Calculated properties

- wurtzite MnTe(11-20) surface, 6.6 Å film: optB86b-vdW (remark: not the ground state) net spin moment 2.46 μB per atom
- BaSrCuSi2O7 in P21: r2SCAN-L net spin moment 0.08 μB per atom
- LaU3As4 (lanthanum uranium arsenide) in Pm-3m: DFT-r2SCAN net spin moment 1.05 μB per atom
- Nb-Co compound NbCo2 in P63/mmc: DFT-PBEsol net spin moment 0.26 μB per atom
- U-Ni-In compound UNi2In in Fm-3m, (110) facet, 4.5 Å film: DFT-PBEsol net spin moment 0.56 μB per atom
- Ni-Au compound NiAu3 in P4/mmm, (110) facet, 4.1 Å film: HSE03 net spin moment 0.21 μB per atom
- V-Mn-Al compound V2Mn3Al in P4/mmm: DFT-PBEsol net spin moment 0.28 μB per atom
- Co-Ni compound Co3Ni in P63/mmc: DFT-PBEsol net spin moment 1.37 μB per atom
- Mn-Ni compound MnNi5 in Cmmm, (010) facet, 20.9 Å film: HSEsol net spin moment 1.30 μB per atom
- Pu-In compound PuIn in P4/mmm: DFT-r2SCAN net spin moment 2.88 μB per atom
- MnFeAl2 in I-4m2, (100) surface, 5.4 Å film: DFT-PBEsol net spin moment 1.27 μB per atom
- Ti3Ag4 in I4/mmm: DFT-r2SCAN net spin moment 0.11 μB per atom
- RbLiRuF6 (rubidium lithium ruthenium fluoride) in P312, (11-20) facet, 7.9 Å film: HSEsol net spin moment 0.37 μB per atom
- NiFe in P4/nmm, (100) surface, 7.3 Å film: DFT-PBEsol net spin moment 1.66 μB per atom
- NpPd2Ge2 (neptunium palladium germanide) in I4/mmm: PBEsol+SOC net spin moment 0.68 μB per atom
- NiAlO4 (nickel aluminum oxide) in Pmmm: DFT-PBEsol net spin moment 0.21 μB per atom
- TiMoAl4 in Imma, (001) surface, 12.1 Å film: DFT-r2SCAN net spin moment 0.00 μB per atom
- La2SnO (lanthanum tin oxide), thin film exposing the (001) face, about 9 Å thick (on the ordered crystal's own axes), with Pr for the outermost La: DFT-r2SCAN net spin moment 0.54 μB per atom
- CsVMo2O8 (cesium vanadium molybdenum oxide) in P-3m1, (10-10) facet, 4.9 Å film: v2-sregTM net spin moment 0.17 μB per atom
- GdPtP in P-6m2: PBEsol+SOC net spin moment 2.35 μB per atom
- MnPt2Ni4 in P-1: DFT-PBEsol net spin moment 0.93 μB per atom
- Mn-Au-Cu-Al compound MnAuCuAl in F-43m, (110) facet, 4.3 Å film: DFT-r2SCAN net spin moment 1.13 μB per atom
- Co-Pt-Ni compound Co2Pt6Ni in Fmmm, (010) facet, 11.2 Å film: DFT-r2SCAN net spin moment 0.80 μB per atom
- BaSrRu2Te2O12 in C2: DFT (LDA) net spin moment 0.22 μB per atom
- K2Pd2CoS4 (potassium palladium cobalt sulfide) in Fmmm, (110) facet, 5.3 Å film: DFT-r2SCAN net spin moment 0.33 μB per atom
- LaFeSi2 (lanthanum iron silicide) in Cmcm, (100) facet, 6.2 Å film: optB88-vdW net spin moment 0.48 μB per atom
- BaSrCrO4 in P21/m, (100) surface, 11.1 Å film: DFT-r2SCAN net spin moment 0.29 μB per atom
- Co-Al compound Co8Al in I4/mmm, (110) facet, 10.5 Å film: DFT-PBEsol net spin moment 1.35 μB per atom
- Zr3Cr2N5 (zirconium chromium nitride) in C2/m, (100) facet, 13.1 Å film: DFT-HSE06 net spin moment 0.59 μB per atom
- Co-Pt-Ni compound Co3Pt3Ni2 in Immm: DFT (LDA) net spin moment 0.96 μB per atom
- EuSnF7 in P21, (001) surface, 8.1 Å film: DFT-HSE06 net spin moment 0.67 μB per atom
- Cu2Mn2Ga2Se5S in P1: DFT-r2SCAN (remark: not the ground state) net spin moment 0.83 μB per atom